Computed values

Compound & Symmetry & Theory & Result \\
\hline
Ta2RhTe6 & C2/m & r2SCAN+rVV10 & lightness (L*) 68; CIELAB a* 2; colour coordinate b* 2; CIELAB chroma C* 2 \\
trigonal LiPbInCl6 & No. 163 & r2SCAN+rVV10 & computed E_gap 3.51 eV \\
orthorhombic HgBeTe2 & No. 26 & DFT-HSE06 & computed direct gap E_g^dir 1.50 eV; computed energy gap including spin-orbit interaction 1.16 eV; computed minimum vertical band gap in the presence of SOC 1.28 eV \\
triclinic Ag2CrF8 & No. 2 & r2SCAN shifted to the HSE06 gap & computed onset energy in excess of the band gap E_g 0.00 eV; photon energy hν at the 10 per micron onset of direct absorption 1.96 eV; direct contribution to the absorption coefficient at 589 nm 54 per μm; theoretical maximum power conversion efficiency of a 0.5 μm thick solar cell from direct absorption 24.1 % \\
monoclinic CH6MnN10 & No. 14 & r2SCAN+rVV10 & Mn 3d PDOS per atom integrated over occupied states 5.2; barycentre of the filled part of the Mn 3d band referenced to the valence band edge E_v -2.07 eV; C 2p PDOS per atom integrated over occupied states 3.1; barycentre of the filled part of the C 2p band referenced to the valence band edge E_v -6.08 eV; N 2p PDOS per atom integrated over occupied states 3.3; barycentre of the filled part of the N 2p band referenced to the valence band edge E_v -5.84 eV \\
Ta3W2 & I4/mmm & DFT-r2SCAN & lightness (L*) 78; CIELAB a* 0.00; colour coordinate b* 3; CIELAB chroma C* 3 \\
tetragonal LaScIn & No. 129 & DFT-r2SCAN & cell volume per atom 28.9 Å³/atom \\
orthorhombic InSn5 & No. 65 & DFT-r2SCAN & cell volume per atom 27.1 Å³/atom \\
tetragonal Hf2PtAg3 & No. 99 & DFT-r2SCAN & density of states at the Fermi energy including spin-orbit interaction 0.27 per eV per atom \\
K2AuBr2Cl2 & Fmmm & r2SCAN+rVV10 & density of states effective mass for electrons 3.4 m0; N_c at 300 K 1.6e+20 cm^-3; spacing of the two lowest conduction bands in the spin channel of the CBM 1.96 eV; hole eff. mass 1.8 m0; density-of-states mass m_d* for holes 6.6 m0; effective DOS N_v (T = 300 K) 4.2e+20 cm^-3 \\
LaGeTeO6 & P312 & DFT-r2SCAN & bulk modulus K 142 GPa \\
cubic HfPdAuZn & No. 216 & DFT-r2SCAN & unscreened Drude plasma frequency ħω_p 5.70 eV; energy of the lowest-lying plasmon 12.67 eV; negative of the ratio of the real to the imaginary part of the permittivity at 633 nm 1.1; solar absorptance α_s (opaque) 35 %; visible light transmittance of a 10 nm film 55 %; mean interband ε″ (800–2500 nm) 41 \\